crystal & system & theory & remark & dissociation energy at 0 K [eV] \\
\hline
dissociation of gaseous CH$_{2}$OH into CH$_{2}$ and OH & parent molecule: hydroxymethyl radical & r2SCAN-D4//ωB97X-D3(BJ) & not checked against measurements & 4.38 \\